Co4Zn3Sn (space group I4/mmm, no. 139); LDA (remark: without LO-TO splitting); highest phonon wavenumber at q = 0 (without LO–TO splitting): 274 cm-1
CuIn2SbSe2 (space group I-4m2, no. 119); MACE-MPA-0 (machine-learned potential) (remark: without LO-TO splitting); highest phonon wavenumber at q = 0 (without LO–TO splitting): 188 cm-1
RbMgAuTe2 (space group Cmme, no. 67); PET-MAD-S 1.6 (machine-learned potential) (remark: without LO-TO splitting); highest phonon wavenumber at q = 0 (without LO–TO splitting): 285 cm-1
FePt3Zn2 (space group P4/mmm); PBEsol (remark: without LO-TO splitting); highest phonon wavenumber at q = 0 (without LO–TO splitting): 207 cm-1